Calculated properties

r²SCAN on r²SCAN+rVV10 geometries predicts that intact adsorbed HfCp2Cl2 on β-Si₃N₄(0001) surface with 6.0 NH₂ and 6.0 NH groups per nm² (areal coverage of 0.67 per square nanometer) has an adsorbate-induced vacuum level shift relative to the adsorbate-free surface of 0.58 eV. r²SCAN on r²SCAN+rVV10 geometries predicts that intact adsorbed PO(OMe)3 on α-cristobalite SiO2(101) with 4.9 single silanols per nm² (coverage 0.61 per nm²) has an adsorbate-induced vacuum level shift relative to the adsorbate-free surface of -0.54 eV. r²SCAN on r²SCAN+rVV10 geometries predicts that intact adsorbed SiCl4 on hydroxylated monoclinic HfO2(001), with 7.6 bridging OH per nm² (coverage 0.95 per nm²) has an adsorbate-induced vacuum level shift relative to the adsorbate-free surface of 0.43 eV.